Computed values

[ωB97M-V//ωB97X-D3(BJ)] gaseous IBr, name: iodine monobromide (remark: not checked against measurements; probably a little low, as the bonds to iodine come out too short): E(neutral) − E(anion) with both at the neutral equilibrium geometry = 1.44 eV, anion vertical detachment energy = 3.48 eV
[CCSD(T)//ωB97X-D3(BJ)] gaseous CuO, name: copper monoxide (remark: not checked against measurements; lacks the spin-orbit correction): E(neutral) − E(anion) with both at the neutral equilibrium geometry = 1.70 eV
[ωB97M-V//ωB97X-D3(BJ)] gaseous CHBr, name: bromomethylene (remark: not checked against measurements; a ground state's spin is unsure): E(neutral) − E(anion) with both at the neutral equilibrium geometry = 1.13 eV, adiabatic electron affinity (AEA) = 1.42 eV
[ωB97M-V//ωB97X-D3(BJ)] gaseous RhI4, name: rhodium tetraiodide (remark: not checked against measurements; probably a little low, as the bonds to iodine come out too short): E(neutral) − E(anion) with both at the neutral equilibrium geometry = 4.01 eV
[CCSD(T)//ωB97X-D3(BJ)] gaseous RuO, name: ruthenium monoxide (remark: not checked against measurements): E(neutral) − E(anion) with both at the neutral equilibrium geometry = 1.43 eV, adiabatic electron affinity (AEA) = 1.45 eV, anion vertical detachment energy = 1.44 eV
[CCSD(T)//ωB97X-D3(BJ)] gaseous VOF3, name: trifluorooxovanadium (remark: not checked against measurements; a large triples correction): E(neutral) − E(anion) with both at the neutral equilibrium geometry = 1.67 eV, adiabatic electron affinity (AEA) = 2.62 eV, anion vertical detachment energy = 3.25 eV
[r²SCAN-D4//ωB97X-D3(BJ)] gaseous NiHI, name: hydridoiodonickel (remark: not checked against measurements; an electronic state is unsure; probably a little low, as the bonds to iodine come out too short): E(neutral) − E(anion) with both at the neutral equilibrium geometry = 2.24 eV
[PBE0-D3(BJ)//ωB97X-D3(BJ)] gaseous Hhfac, name: hexafluoroacetylacetone (enol) (remark: not checked against measurements): E(neutral) − E(anion) with both at the neutral equilibrium geometry = 1.19 eV, anion vertical detachment energy = 2.14 eV
[PBE0-D3(BJ)//ωB97X-D3(BJ)] gaseous Ir(PF3), name: (trifluorophosphine)iridium (remark: not checked against measurements; includes a large, rough spin-orbit shift): E(neutral) − E(anion) with both at the neutral equilibrium geometry = 0.96 eV
[CCSD(T)//ωB97X-D3(BJ)] gaseous TiF(NH3), name: amminefluorotitanium (remark: not checked against measurements; a ground state's spin is unsure; spin-contaminated): E(neutral) − E(anion) with both at the neutral equilibrium geometry = 0.62 eV, adiabatic electron affinity (AEA) = 0.68 eV
[r²SCAN-D4//ωB97X-D3(BJ)] gaseous AlBr, name: aluminium monobromide (remark: not checked against measurements): E(neutral) − E(anion) with both at the neutral equilibrium geometry = 0.34 eV, adiabatic electron affinity (AEA) = 0.44 eV, anion vertical detachment energy = 0.54 eV
[CCSD(T)//ωB97X-D3(BJ)] gaseous RuMe2, name: dimethylruthenium (remark: not checked against measurements; spin-contaminated): E(neutral) − E(anion) with both at the neutral equilibrium geometry = 0.74 eV
[CCSD(T)//ωB97X-D3(BJ)] gaseous CHCl, name: chloromethylene (remark: not checked against measurements; a ground state's spin is unsure; spin-contaminated): E(neutral) − E(anion) with both at the neutral equilibrium geometry = 0.91 eV
[PBE0-D3(BJ)//ωB97X-D3(BJ)] gaseous Ni(CO)3, name: tricarbonylnickel (remark: not checked against measurements): E(neutral) − E(anion) with both at the neutral equilibrium geometry = 1.01 eV, adiabatic electron affinity (AEA) = 1.21 eV, anion vertical detachment energy = 1.29 eV
[r²SCAN-D4//ωB97X-D3(BJ)] gaseous CoI3, name: cobalt triiodide (remark: not checked against measurements; not a one-electron transition, so may not be a spectrum's first strong band; probably a little low, as the bonds to iodine come out too short): E(neutral) − E(anion) with both at the neutral equilibrium geometry = 3.49 eV, anion vertical detachment energy = 3.81 eV
[B2GP-PLYP-D3(BJ)//ωB97X-D3(BJ)] gaseous OsH, name: osmium monohydride (remark: not checked against measurements; spin-contaminated): E(neutral) − E(anion) with both at the neutral equilibrium geometry = 0.75 eV
[CCSD(T)//ωB97X-D3(BJ)] gaseous GeCl2I, name: dichloroiodogermyl radical (remark: not checked against measurements; probably a little low, as the bonds to iodine come out too short): E(neutral) − E(anion) with both at the neutral equilibrium geometry = 2.98 eV, anion vertical detachment energy = 4.29 eV
[CCSD(T)//ωB97X-D3(BJ)] gaseous PdF3, name: palladium trifluoride (remark: not checked against measurements): E(neutral) − E(anion) with both at the neutral equilibrium geometry = 4.39 eV, adiabatic electron affinity (AEA) = 4.77 eV, anion vertical detachment energy = 5.08 eV
[B2GP-PLYP-D3(BJ)//ωB97X-D3(BJ)] gaseous ZrI4, name: zirconium tetraiodide (remark: not checked against measurements; probably a little low, as the bonds to iodine come out too short): E(neutral) − E(anion) with both at the neutral equilibrium geometry = 1.47 eV, anion vertical detachment energy = 1.95 eV
[r²SCAN-D4//ωB97X-D3(BJ)] gaseous TaCl, name: tantalum monochloride (remark: not checked against measurements; a ground state's spin is unsure): E(neutral) − E(anion) with both at the neutral equilibrium geometry = 1.22 eV, adiabatic electron affinity (AEA) = 1.26 eV
[B2GP-PLYP-D3(BJ)//ωB97X-D3(BJ)] gaseous Fe(CO)(NO), name: carbonyl(nitrosyl)iron (remark: not checked against measurements): E(neutral) − E(anion) with both at the neutral equilibrium geometry = 0.94 eV, adiabatic electron affinity (AEA) = 1.56 eV, anion vertical detachment energy = 2.10 eV
[CCSD(T)//ωB97X-D3(BJ)] gaseous PtF, name: platinum monofluoride (remark: not checked against measurements): E(neutral) − E(anion) with both at the neutral equilibrium geometry = 2.50 eV, adiabatic electron affinity (AEA) = 2.50 eV
[PBE0-D3(BJ)//ωB97X-D3(BJ)] gaseous GeCl3I, name: trichloroiodogermane (remark: not checked against measurements; probably a little low, as the bonds to iodine come out too short): E(neutral) − E(anion) with both at the neutral equilibrium geometry = 1.18 eV, anion vertical detachment energy = 3.40 eV
[B2GP-PLYP-D3(BJ)//ωB97X-D3(BJ)] gaseous Si(O)HBr, name: bromohydridooxosilicon (remark: not checked against measurements): E(neutral) − E(anion) with both at the neutral equilibrium geometry = 0.13 eV, adiabatic electron affinity (AEA) = 1.36 eV, anion vertical detachment energy = 2.43 eV
[ωB97M-V//ωB97X-D3(BJ)] gaseous Co(CO)4, name: tetracarbonylcobalt (remark: not checked against measurements; the double hybrid and the other functionals disagree): E(neutral) − E(anion) with both at the neutral equilibrium geometry = 1.66 eV, adiabatic electron affinity (AEA) = 2.27 eV, anion vertical detachment energy = 2.92 eV
[CCSD(T)//ωB97X-D3(BJ)] gaseous VO2Cl, name: chlorodioxovanadium (remark: not checked against measurements; a large triples correction): E(neutral) − E(anion) with both at the neutral equilibrium geometry = 2.41 eV, anion vertical detachment energy = 2.95 eV
[PBE0-D3(BJ)//ωB97X-D3(BJ)] gaseous BaI2, name: barium diiodide (remark: not checked against measurements; probably a little low, as the bonds to iodine come out too short): E(neutral) − E(anion) with both at the neutral equilibrium geometry = 1.06 eV, anion vertical detachment energy = 1.17 eV
[PBE0-D3(BJ)//ωB97X-D3(BJ)] gaseous CrBr4, name: chromium tetrabromide (remark: not checked against measurements): E(neutral) − E(anion) with both at the neutral equilibrium geometry = 3.44 eV, adiabatic electron affinity (AEA) = 4.06 eV, anion vertical detachment energy = 4.52 eV
[ωB97M-V//ωB97X-D3(BJ)] gaseous CuCp(OH), name: (cyclopentadienyl)(hydroxo)copper (remark: not checked against measurements; the double hybrid and the other functionals disagree): E(neutral) − E(anion) with both at the neutral equilibrium geometry = 1.82 eV, adiabatic EA with rearrangement of the anion = 2.28 eV, vertical electron detachment energy of the rearranged anion = 2.78 eV
[PBE0-D3(BJ)//ωB97X-D3(BJ)] gaseous FeI(CO)4, name: tetracarbonyliodoiron (remark: not checked against measurements; the double hybrid and the other functionals disagree; probably a little low, as the bonds to iodine come out too short): E(neutral) − E(anion) with both at the neutral equilibrium geometry = 1.92 eV, anion vertical detachment energy = 3.37 eV
[B2GP-PLYP-D3(BJ)//ωB97X-D3(BJ)] gaseous Co(CO)2(NO)(OH2), name: aquadicarbonyl(nitrosyl)cobalt (remark: not checked against measurements; not a one-electron transition, so may not be a spectrum's first strong band): E(neutral) − E(anion) with both at the neutral equilibrium geometry = 0.27 eV
[ωB97M-V//ωB97X-D3(BJ)] gaseous Nb(O)H, name: hydridooxoniobium (remark: not checked against measurements; spin-contaminated): E(neutral) − E(anion) with both at the neutral equilibrium geometry = 0.96 eV